| Formula | Symmetry | Case | Theory | Remark | Distance from the Si atom to its nearest neighbour, Se (charge +4) [Å] | Displacement of the Si atom from the lattice site (charge +4) [Å] | Distance from the Si atom to its nearest neighbour, Pb (charge -2) [Å] | Displacement of the Si atom from the lattice site (charge -2) [Å] |
|---|---|---|---|---|---|---|---|---|
| rock-salt lead monoselenide | Fm-3m | point defect Si_Se | HSE | this charge state isn't settled | 2.39 | 2.56 | 2.84 | 0.01 |